DFT (PBEsol) run on CuZn (Pmmn) finished: density = 8.651 g/cm³, mean distance to the nearest neighbour = 2.525 Å, lattice constant a = 2.635 Å, lattice constant b = 3.615 Å, lattice constant c = 5.197 Å, mean distance from the Cu site to its 12 nearest neighbours = 2.584 Å [experiment: CuZn (zhanghengite, Pm-3m): density 8.32 g/cm³ (calculated from X-ray cell)]
DFT (PBEsol) run on Pt12FeNi2 (I4/m) finished: density = 19.48 g/cm³, mean distance to the nearest neighbour = 2.689 Å, lattice constant a = 6.085 Å, lattice constant c = 11.57 Å, mean distance from the Fe site to its 12 nearest neighbours = 2.714 Å